First-principles data

Sc2NiIn8 in P4/mmm by r2SCAN => lattice constant a 4.510 Å, lattice constant c 11.74 Å
La4SbTe7 in P-4m2, neutral La vacancy (next to 9 Te), 24-atom cell, from the pure elements by LDA (remark: doubtful: it includes the strain energy of another functional's geometry) => formation energy 5.8 eV
Cu2InGaSe2Te2 in C2, (100) surface, 11.8 Å film by HSE06 => electron affinity 3.5 eV
RbNa2SbO4(100) surface in I-42m, thickness t = 8.9 Å by MACE-MPA-0 (machine-learned potential) => surface energy 0.5 J/m2
Mg2SeI2 in R-3m, sheet, N = 2 layers by MACE-MPA-0+D3(BJ) (machine-learned potential) => cleavage energy 0.2 J/m2
Ti4PdAu in P4/mmm by r²SCAN+SOC => density of states within about 0.4 eV of the Fermi level 0.689 states/eV per atom
Zr3Ti4NiSi8 in Pm, neutral Ti vacancy (7-fold site), 32-atom cell, from the pure elements by PET-MAD-S 1.6 (machine-learned potential) => formation energy 3.3 eV
FrCsAu6Se4 in C2/m by GAM => hole mass (harmonic mean over directions) 1.061 m_e, energy of mixing from FrAu3Se2 and CsAu3Se2 in the P-3m1 structure 0.070 meV/atom